Calculated properties

Q: What does PBEsol give for Al_N in the TiN(111)/m-HfO2(001)/TiN(111) stack (topmost electrode plane facing the oxide at interface 1, 6 Ti ligands, N_s = 6.3×10¹³ cm⁻²) (remark: one site in one model; the defect moves or rebonds away from this site; the oxide holds a little charge at the Fermi level; only its sign was checked against measurements)?
A: The change in the barrier to electrons at the gate electrode (positive when the effective work function goes up) is 0.04 eV.